baddeleyite-type TaNO, -0.8% biaxial strain in the (010) plane
functional: r2SCAN meta-GGA
longest distance from O to its first shell of neighbours: 2.154 Å
strain normal to the (010) plane: 0.538 %

Mg3V2O8 (space group Cmce), +1.5% biaxial strain in the (100) plane
functional: r2SCAN meta-GGA
longest distance from O to its first shell of neighbours: 1.803 Å
strain normal to the (100) plane: -0.968 %

KNbO3 (space group Amm2), +1.6% biaxial strain in the (010) plane
functional: r2SCAN meta-GGA
longest distance from O to its first shell of neighbours: 2.025 Å
strain normal to the (010) plane: -0.798 %

Sb2O3 (space group P2_1/c, No. 14), -3.6% biaxial strain in the (010) plane
functional: rVV10
longest distance from O to its first shell of neighbours: 2.449 Å
strain normal to the (010) plane: 5.899 %

Mg3ZnO4 (space group C2/m, No. 12), +1.6% biaxial strain in the (010) plane
functional: r2SCAN meta-GGA
longest distance from O to its first shell of neighbours: 2.164 Å
strain normal to the (010) plane: -0.766 %

Sr2SnO4 (space group Cmce, No. 64)
functional: HSE06 hybrid DFT
longest distance from O to its first shell of neighbours: 2.051 Å

monoclinic ZrO2 (space group P2_1/c, No. 14), at 10 GPa
functional: r2SCAN meta-GGA
longest distance from O to its first shell of neighbours: 2.198 Å
change in volume: -6.355 %

BiGaO3 (space group Cm, No. 8), at 9 GPa
functional: r2SCAN meta-GGA
longest distance from O to its first shell of neighbours: 1.931 Å
change in volume: -8.285 %

In5GaAl2O12 (space group P1, No. 1), +1% biaxial strain in the (100) plane
functional: r2SCAN meta-GGA
remark: doubtful: the result may have an error that comes from the set-up or the analysis
longest distance from O to its first shell of neighbours: 2.299 Å

In2CuGa3O6 (space group C2/m, No. 12), -3% biaxial strain in the (001) plane
functional: r2SCAN meta-GGA
longest distance from O to its first shell of neighbours: 2.223 Å
strain normal to the (001) plane: 1.093 %

Rb2Li2ThO4 (space group C2/m, No. 12), +2.25% biaxial strain in the (010) plane
functional: r2SCAN meta-GGA
longest distance from O to its first shell of neighbours: 2.331 Å
strain normal to the (010) plane: -0.589 %

beta-PbO, +0.5% biaxial strain in the (100) plane
functional: r2SCAN+rVV10
longest distance from O to its first shell of neighbours: 2.474 Å
strain normal to the (100) plane: -0.253 %

Ta2O5 (space group Cmmm, No. 65), at 4.5 GPa
functional: DFT (PBEsol)
longest distance from O to its first shell of neighbours: 2.182 Å
change in volume: -1.867 %

Ba2Nb2O7 (space group C2/m), +1.5% uniaxial strain along [010]
functional: r2SCAN meta-GGA
longest distance from O to its first shell of neighbours: 1.933 Å
mean transverse strain: -0.573 %

β-Ga2O3, +1.2% biaxial strain in the (100) plane
functional: r2SCAN meta-GGA
longest distance from O to its first shell of neighbours: 2.098 Å
strain normal to the (100) plane: -1.431 %

Cs2OsO2F4 (space group C2/m), +1.2% uniaxial strain along [001]
functional: r2SCAN meta-GGA
longest distance from O to its first shell of neighbours: 1.737 Å
mean transverse strain: -0.291 %

SrO2 (space group Cmcm, No. 63)
functional: r2SCAN meta-GGA
longest distance from O to its first shell of neighbours: 1.496 Å

Sc4La3BiO12 (space group P1), -1% biaxial strain in the (001) plane
functional: r2SCAN meta-GGA
longest distance from O to its first shell of neighbours: 2.458 Å
strain normal to the (001) plane: 0.698 %

monoclinic HfO2 (space group P21/c), -1.2% uniaxial strain along [100]
functional: r2SCAN meta-GGA
longest distance from O to its first shell of neighbours: 2.235 Å
mean transverse strain: 0.289 %

PbBiVO5 (space group P-1, No. 2), at 5 GPa
functional: DFT (PBEsol)
longest distance from O to its first shell of neighbours: 2.164 Å
change in volume: -11.20 %

AgMnO2 (space group C2/m, No. 12), -1% biaxial strain in the (100) plane
functional: r2SCAN meta-GGA
remark: not the ground state
longest distance from O to its first shell of neighbours: 2.269 Å
strain normal to the (100) plane: 1.179 %

Ba2Bi2O2S3 (space group C2/m, No. 12), -2.25% biaxial strain in the (100) plane
functional: r2SCAN meta-GGA
longest distance from O to its first shell of neighbours: 2.064 Å
strain normal to the (100) plane: 1.635 %

Li5CuO4 (space group C2/m), -1.5% biaxial strain in the (100) plane
functional: HSE06 hybrid DFT
longest distance from O to its first shell of neighbours: 1.953 Å
strain normal to the (100) plane: 1.139 %

anticotunnite Li2O, -0.5% uniaxial strain along [010]
functional: r2SCAN meta-GGA
longest distance from O to its first shell of neighbours: 2.071 Å
mean transverse strain: 0.064 %

Ba3SiO (space group Imma, No. 74), at 1.5 GPa
functional: r2SCAN meta-GGA
longest distance from O to its first shell of neighbours: 2.723 Å
change in volume: -3.350 %

SiO2 (space group C222_1, No. 20)
functional: r2SCAN meta-GGA
longest distance from O to its first shell of neighbours: 1.614 Å

LuWO4 (space group P2/c), at 15 GPa
functional: r2SCAN meta-GGA
longest distance from O to its first shell of neighbours: 2.396 Å
change in volume: -7.381 %